Calculations on the reaction Ru(tmm)(CO)3 → Ru(tmm)(CO)2* + CO (Ru(tmm)(CO)3 = tricarbonyl(trimethylenemethane)ruthenium) at a full inhibitor layer of (tert-butyl)(dimethylamino)dimethylsilane (bound by SiMe2(tBu)(NMe2) + H* → SiC6H15* + C2H7N; 0.7 per nm²) on methylated a-SiO2 slab modeling SiOCH, bearing 2.8 Si-CH3 groups and 1.4 OH groups per nm² (1.45 nm² cell, gas at 10 Pa) with transition-state theory on optB88-vdW//r2SCAN+rVV10 (remark: not checked against measurements; a spectator ligand has slipped on or left its metal; from a constrained structure, not a true saddle; one patch of a glass that a learned potential made; the constraint may raise the top; the slab may have a lower form; the true top may be higher; with estimated vibrations) yield an Arrhenius Ea of the reaction from the adsorbed state at 250 °C of 2.21 eV, a log10 k_fwd (k_fwd in s⁻¹, adsorbed reactant) at 250 °C of -8.2 and a lg of the reactive collision probability at the surface at 250 °C of -19.4.
Calculations on H2 adsorbed on a full inhibitor layer of acetylacetone (enol) (bound by Hacac → C5H7O2* + ½ H2; 2.4 per nm²) on bare platinum(111) (1.67 nm² cell) with RPBE//r2SCAN+rVV10 (remark: r2SCAN+rVV10 missed its lab check on layers' densities and losses) yield a molecular ΔE_ads (negative for binding) of 0.02 eV.
With rev-vdW-DF2//r2SCAN+rVV10, we obtain for the reaction C11H26NSi* + H2 → C11H27NSi + H* at a full inhibitor layer of (dimethylamino)dimethyl(octyl)silane (bound by SiMe2(nOct)(NMe2) → SiC11H26N* + CH3*; 1.3 per nm²) on bare tungsten(110) (1.48 nm² cell) (remark: r2SCAN+rVV10 missed its lab check on layers' densities and losses; the reference surface relaxed to a lower form) a ΔEr for forming the adsorbed products from the non-interacting reactants of 0.50 eV, a reaction energy to the fully separated products, referenced to the separated reactants of 1.95 eV and a ΔE_des (gaseous product) of 1.45 eV.
With transition-state theory on HSE06-D3(BJ)//r2SCAN+rVV10, we obtain for the reaction Ru(tmm)(CO)3 → Ru(tmm)(CO)2* + CO (Ru(tmm)(CO)3 = tricarbonyl(trimethylenemethane)ruthenium) at a full inhibitor layer of butylphosphonic acid (bound by BuPO3H2 + OH* → PC4H10O3* + H2O; 3.4 per nm²), less one molecule per cell, on a-MoO3 with 4.1 OH/nm² (Mo native oxide model) (1.46 nm² cell, gas at 10 Pa) (remark: not checked against measurements; a structure isn't fully relaxed; from a constrained structure, not a true saddle; one patch of a glass that a learned potential made; the reference layer relaxed to a lower form; with estimated vibrations) a log10 k_fwd (k_fwd in s⁻¹, adsorbed reactant) at 250 °C of -9.7.
With transition-state theory on rev-vdW-DF2//r2SCAN+rVV10, we obtain for the reaction C4H7O2* → C4H7O* + O* at a full inhibitor layer of butanoic acid (bound by nPrCOOH → C4H7O2* + ½ H2; 5.6 per nm²) on clean TiN(100) (1.78 nm² cell) (remark: r2SCAN+rVV10 missed its lab check on layers' densities and losses; faster ways of decomposing weren't searched; the loss may only thin the layer; the product can fall back, so it assumes a further step that takes 1 s; the products may lie far above their lowest places; with estimated vibrations) a log10(r_net / s⁻¹) per site at 150 °C, competing reactions neglected of -25.3, a log10(r_net / s⁻¹) per site at 250 °C, competing reactions neglected of -20.5, a log10(r_net / s⁻¹) per site at 350 °C, competing reactions neglected of -17.2 and a log10(r_net / s⁻¹) per site at 450 °C, competing reactions neglected of -14.9.
With HSE06-D3(BJ)//r2SCAN+rVV10, we obtain for the reaction RuH(dmpd)* + H2 → RuH2* + Hdmpd on Si(100)-(2×1), with one H on each dimer atom, carrying the product of Si-H* + Ru(dmpd)2 → Si-Ru(dmpd)* + Hdmpd (with further changes of bonds) (1.18 nm² cell) (remark: not checked against measurements; a higher saddle may lie on the way; other bonds change too; the precursor's own reaction is doubtful) a ΔE‡ relative to the separated reactants of 0.96 eV.
With optB88-vdW//r2SCAN+rVV10, we obtain for the reaction MoF6 → MoF4* + F* + F* at a full inhibitor layer of acetic acid (bound by AcOH → C2H3O* + O* + ½ H2; 3.9 per nm²), less one molecule per cell, on bare molybdenum(110) (1.54 nm² cell) (remark: not checked against measurements; other bonds change too) a ΔEr for forming the adsorbed products from the non-interacting reactants of -1.91 eV.
With transition-state theory on rev-vdW-DF2//r2SCAN+rVV10, we obtain for H2 adsorbed on AlN(0001), with NH2 on three in four of the top Al atoms and NH3 on the rest, carrying the product of Mo(C6H6)2 → Mo(C6H6)* + C6H6 (1.00 nm² cell) (remark: not checked against measurements; the polar slab has an unscreened field; the precursor's own reaction is doubtful) a 150 °C rate constant for desorption as the intact molecule, as log10(k/s⁻¹) of 11.7, a 250 °C rate constant for desorption as the intact molecule, as log10(k/s⁻¹) of 11.6, a 350 °C rate constant for desorption as the intact molecule, as log10(k/s⁻¹) of 11.6 and a 450 °C rate constant for desorption as the intact molecule, as log10(k/s⁻¹) of 11.5.
With r2SCAN+rVV10, we obtain for the reaction O-H* + Ru(EtCp)2 → O-Ru(EtCp)* + EtCpH (Ru(EtCp)2 = bis(ethylcyclopentadienyl)ruthenium) at a full inhibitor layer of 3-hexyne (bound by hexyne + H* → C6H11*; 2.8 per nm²), less one molecule per cell, on wurtzite-type CoO(0001) surface with a bridging OH coverage of 5.7 nm⁻² (model of the native oxide of Co) (1.40 nm² cell) (remark: not checked against measurements) a ΔE‡ relative to the separated reactants of 1.94 eV, a surface reaction barrier starting from the adsorbed state of 2.87 eV, a transition-state destabilization by the inhibitor (positive if raised), inhibited minus uninhibited surface at their respective best sites of 1.11 eV, a ΔEr for forming the adsorbed products from the non-interacting reactants of 1.07 eV and a reaction energy to the fully separated products, referenced to the separated reactants of 1.57 eV.
Calculations on Mo(CO)6 adsorbed on a full inhibitor layer of octylphosphonic acid (bound by OctPO3H2 → OctPO3H2*; 4.5 per nm²), less one molecule per cell, on amorphous Al2O3 with 7.2 OH per nm² (1.11 nm² cell, gas at 10 Pa) with transition-state theory on HSE06-D3(BJ)//r2SCAN+rVV10 (remark: not checked against measurements; one patch of a glass that a learned potential made; the reference layer relaxed to a lower form; the slab has a lower form; with estimated vibrations) yield a log10 of the fractional coverage of physisorbed or chemisorbed intact molecules in equilibrium with the gas at 250 °C, not counting reactions of -7.4.
Calculations on the reaction Ge-H* + HfCl4 → Ge-HfCl3* + HCl on Ge(100)-(2×1), with one H on each dimer atom (1.28 nm² cell, gas at 10 Pa) with transition-state theory on HSE06-D3(BJ)//r2SCAN+rVV10 (remark: r2SCAN+rVV10 missed its lab check on sticking probabilities; with estimated vibrations) yield a log10 k_fwd (k_fwd in s⁻¹, adsorbed reactant) at 250 °C of -0.8.
With r2SCAN+rVV10, we obtain for the reaction HfCl4 → HfCl3* + Cl* at a full inhibitor layer of butyltrihydroxysilane (bound by Si(nBu)(OH)3 → SiC4H11O3* + ½ H2; 5.1 per nm²) on bare ruthenium(0001) (1.57 nm² cell) (remark: not checked against measurements; the inhibitors move aside, over an unknown barrier; the top may be a constrained point on the way into the layer; the top of the way in, as none of the reaction's own was located) a ΔE‡ relative to the separated reactants of 0.20 eV and a transition-state destabilization by the inhibitor (positive if raised), inhibited minus uninhibited surface at their respective best sites of 3.02 eV.
Calculations on HfCl4 adsorbed on a full inhibitor layer of butyl(dimethylamino)dimethylsilane (bound by SiMe2(nBu)(NMe2) + H* → SiC6H15* + C2H7N; 2.5 per nm²), less one molecule per cell, on amorphous HfO2 with 6.7 OH per nm² (1.19 nm² cell, gas at 10 Pa) with transition-state theory on ωB97M-V//r2SCAN+rVV10 (remark: not checked against measurements; one patch of a glass that a learned potential made; with estimated vibrations) yield a log10 of the fractional coverage of physisorbed or chemisorbed intact molecules in equilibrium with the gas at 250 °C, not counting reactions of 0.0.
Calculations on tetrakis(ethylmethylamido)hafnium adsorbed on 4H-SiC(0001), with one H on each top Si atom (1.56 nm² cell, gas at 10 Pa) with transition-state theory on r2SCAN+rVV10 (remark: not checked against measurements; on the hexagonally stacked one of this polytype's two terraces) yield a log10 of the fractional coverage of physisorbed or chemisorbed intact molecules in equilibrium with the gas at 250 °C, not counting reactions of -9.6.
With optB88-vdW//r2SCAN+rVV10, we obtain for the reaction Ru(C6H6)(chd) → C12H13Ru* + H* (by C-H scission; Ru(C6H6)(chd) = (benzene)(1,3-cyclohexadiene)ruthenium) on bare copper(111) (0.88 nm² cell) (remark: not checked against measurements) a reaction energy with the products still adsorbed and the surface annealed, referenced to the separated reactants of -0.52 eV.
With r2SCAN+rVV10, we obtain for the reaction SiMe3(NMe2) → SiMe3* + NMe2* (SiMe3(NMe2) = (dimethylamino)trimethylsilane) on bare Ta(110) (1.23 nm² cell) (remark: not checked against measurements) a ΔEr for forming the adsorbed products from the non-interacting reactants of -2.40 eV.